Calculated properties

Compound, Symmetry, Method, Result
Sc4CoRu2Ga, #166, r2SCAN, closest Sc–Co contact distance 2.69 Å; closest Sc–Ru contact distance 2.74 Å; closest Sc–Ga contact distance 2.82 Å
TaZn12, I4/mmm, r2SCAN, NN Zn–Zn separation 2.50 Å; closest Ta–Zn contact distance 2.96 Å
LaAgTe2, #113, r2SCAN+rVV10, closest Ag–Te contact distance 2.95 Å; closest La–Te contact distance 3.12 Å
In2P2O7, #14, r2SCAN, closest P–O contact distance 1.49 Å; closest In–O contact distance 2.11 Å
Pd8Sb, #139, r2SCAN, NN Pd–Pd separation 2.76 Å; closest Pd–Sb contact distance 2.78 Å
Y4Ir, #87, r2SCAN, closest Y–Ir contact distance 2.95 Å
Y3PdSi2, Pnma, r2SCAN, closest Pd–Si contact distance 2.55 Å; closest Y–Pd contact distance 2.88 Å
Tl3OF, #11, r2SCAN+rVV10, closest Tl–O contact distance 2.24 Å; closest Tl–F contact distance 2.44 Å
Ag3CuF8, #166, r2SCAN, closest Cu–F contact distance 1.91 Å; closest Ag–F contact distance 2.16 Å
Sc4CPSe2, #10, r2SCAN, closest Sc–C contact distance 2.36 Å; closest Sc–P contact distance 2.57 Å; closest Sc–Se contact distance 2.70 Å
LaMgON, Pca21, r2SCAN, closest Mg–O contact distance 1.96 Å; closest Mg–N contact distance 2.13 Å; closest La–O contact distance 2.42 Å
Ir2ZnB2, #139, r2SCAN, NN B–B separation 2.10 Å; closest Ir–B contact distance 2.15 Å; closest Ir–Zn contact distance 2.64 Å
Mg14ZrMn, #38, r2SCAN, closest Mg–Mn contact distance 3.04 Å; NN Mg–Mg separation 3.07 Å; closest Mg–Zr contact distance 3.10 Å
Rb3K3NiBr8, #166, r2SCAN+U+rVV10, closest Ni–Br contact distance 2.63 Å; closest K–Br contact distance 3.22 Å; closest Rb–Br contact distance 3.35 Å
YPd2Au3, #44, r2SCAN, closest Pd–Au contact distance 2.68 Å; closest Y–Pd contact distance 3.12 Å
KPu2I6, #162, r2SCAN+U, closest Pu–I contact distance 3.18 Å; closest K–I contact distance 3.55 Å